DFT results

Calculations on Zn₅SSe₂Te₂ (R3m) with r2SCAN (remark: doubtful) yield a lattice thermal conductivity along the c axis at 300 K of 6.651 W/(m K). Calculations on TiSi₂C₃ (P3m1) (at 15 gigapascals) with PBEsol yield a lowest optical phonon at the zone centre (negative if imaginary) of 112.6 cm⁻¹. With PBEsol, we obtain for InB3As4 (P-4m2) a density of states within about 0.2 eV of the Fermi level of 0.071 states/eV per atom. With LAK, we obtain for LaCoGa₃ (I4mm) (same cell size and shape as LaCoSi₃) a calculated band gap of 0.0 eV. With r2SCAN, we obtain for TiZnAl2 (I4/mmm) a density of 4.436 g/cm³, a mean distance to the nearest neighbour of 2.708 Å, a lattice constant a of 3.830 Å, a lattice constant c of 8.536 Å and a mean distance from the Ti site to its 12 nearest neighbours of 2.814 Å. With HISS, we obtain for Ca₄NSbTe (Cmcm) a calculated smallest direct gap of 2.114 eV. Calculations on RbHg4P2Bi (R-3m) with r2SCAN yield a lowest optical phonon at the zone centre (negative if imaginary) of 19.76 cm⁻¹. Calculations on TaZrCN (P6₃mc) with r2SCAN+SOC yield a density of states within about 0.2 eV of the Fermi level of 0.241 states/eV per atom.